Computed values

According to r2SCAN, a Ga atom (bonded to 4 O; 3.08 Å from the defect) at interstitial H (charge -1; as H on metal; nearest metals Ga at 1.6 Å, Ga at 2.0 Å, Ga at 3.1 Å, Ga at 3.6 Å and Ga at 3.6 Å) in Ga2O3 in the amorphous phase (remark: such values missed their lab check; a learned potential made the glass; usually not the lowest form at this charge) has a quadrupole coupling C_Q of ⁷¹Ga of -20.7 MHz and a field-gradient asymmetry η of 0.84.
According to PBEsol on r²SCAN geometries, vacancy-assisted Ge migration in orthorhombic TiSi2 (space group Cmcm) (on the Si site, paired with a V_Si, axes a < c < b, rich limits from the pure elements or spontaneous vacancy formation, competing phases ignored) (remark: the same calculation in r2SCAN missed its lab check; diffusion in real samples may be far faster) has an activation energy of diffusion with equilibrium vacancies (Ti-rich) of 0.78 eV and an activation energy of diffusion with equilibrium vacancies (Si-rich) of 1.79 eV.